Calculated properties

Compound & Space group & Case & Theory & Remark & Result \\
\hline
PbZnSSe & P3m1 & - & GGA-PBE & - & direction-averaged hole mass m$_h$ (harmonic mean) 0.487 m_0 \\
Rb$_2$Sc$_2$Cr$_2$O$_7$ & P$\bar{3}$m1 & - & PBE+U & - & mean atomic volume 21 Å3/atom \\
AlN & Fm-3m & +3.6% shear strain between [001] and [110] & GGA-PBEsol & - & strain-induced change in total energy 10.42 meV/atom; shear stress τ 11.21 GPa \\
SiO2 & P213 & - & GGA-PBEsol & doubtful & direction-averaged hole mass m$_h$ (harmonic mean) 2.031 m_0 \\
WZrS$_4$ & - & sheet, +1% uniaxial strain in its plane, at right angles to a shortest lattice vector & GGA-PBE & - & WF 6.1 eV \\
IrAg & Cmmm & on the lattice of CoAg & GGA-PBEsol & - & computed E$_{gap}$ 0.0 eV \\
RuRhCo$_2$ & Cmmm & - & GGA-PBEsol & - & mean atomic volume 12 Å3/atom \\
Ga$_2$SeS & - & sheet & r²SCAN+D3(BJ) & - & computed direct gap E$_g$,dir 2.880 eV \\